Calculated properties

rev-vdW-DF2 gives a neutral Se vacancy (site 3 of 3) in WMo3Se3Te5 (space group P3m1) (36-atom cell) a mean outward relaxation of the nearest neighbours around the defect of 0.229 Å and a largest displacement magnitude among host-lattice atoms of 0.376 Å.

PBE predicts that a neutral As-on-P antisite (site 2 of 3) in In5P3AsSb (space group Cm) (30-atom cell) has a mean outward relaxation of the nearest neighbours around the defect of 0.064 Å and a largest displacement magnitude among host-lattice atoms of 0.066 Å.

PBE+D3(BJ) predicts that a neutral tungsten vacancy defect in WMoS<sub>2</sub>Se<sub>2</sub> (space group P-6m2, hexagonal) (24-atom supercell) has a mean outward relaxation of the nearest neighbours around the defect of 0.023 Å and a largest displacement magnitude among host-lattice atoms of 0.081 Å.

PBEsol predicts that a neutral selenium vacancy defect in ordered CdSe<sub>0.25</sub>Te<sub>0.75</sub> (space group P3m1, trigonal) (32-atom supercell) has a mean outward relaxation of the nearest neighbours around the defect of -0.195 Å and a largest displacement magnitude among host-lattice atoms of 1.009 Å.

r2SCAN+D3(BJ) gives a neutral selenium vacancy defect in ZrSnS<sub>3</sub>Se (space group P3m1, trigonal) (24-atom supercell) a mean outward relaxation of the nearest neighbours around the defect of 0.072 Å and a largest displacement magnitude among host-lattice atoms of 0.073 Å.

PBEsol gives a neutral cobalt-on-nickel antisite defect in FeCo<sub>2</sub>NiB<sub>2</sub> (space group Cm, monoclinic) (36-atom supercell) a mean outward relaxation of the nearest neighbours around the defect of -0.004 Å and a largest displacement magnitude among host-lattice atoms of 0.023 Å.

PBEsol gives a neutral platinum vacancy defect in L10 PtFe (32-atom supercell) (remark: not the ground state) a mean outward relaxation of the nearest neighbours around the defect of -0.051 Å and a largest displacement magnitude among host-lattice atoms of 0.055 Å.

PBEsol predicts that a neutral S-on-Sn antisite in PbSnSSe (space group R3m) (28-atom cell) has a mean outward relaxation of the nearest neighbours around the defect of 0.209 Å and a largest displacement magnitude among host-lattice atoms of 0.718 Å.

r2SCAN predicts that a neutral carbon vacancy defect (site 1 of 2) in 4H-SiC (72-atom supercell) has a mean outward relaxation of the nearest neighbours around the defect of -0.011 Å and a largest displacement magnitude among host-lattice atoms of 0.042 Å.

PBE predicts that a neutral sulfur vacancy defect in MnS (space group I-4m2, tetragonal) (+2% biaxial strain in the (001) plane, 32-atom supercell) has a mean outward relaxation of the nearest neighbours around the defect of -0.388 Å and a largest displacement magnitude among host-lattice atoms of 0.391 Å.

r2SCAN gives a neutral oxygen vacancy defect (site 2 of 3) in BIBO (BiB<sub>3</sub>O<sub>6</sub>) (30-atom supercell) (remark: doubtful: the result may have an error that comes from the set-up or the analysis) a mean outward relaxation of the nearest neighbours around the defect of -0.086 Å.

r2SCAN predicts that a neutral selenium-on-sulfur antisite defect (site 1 of 3) in ordered SnS<sub>1.25</sub>Se<sub>0.75</sub> (space group R3m, rhombohedral) (24-atom supercell) has a mean outward relaxation of the nearest neighbours around the defect of 0.011 Å and a largest displacement magnitude among host-lattice atoms of 0.029 Å.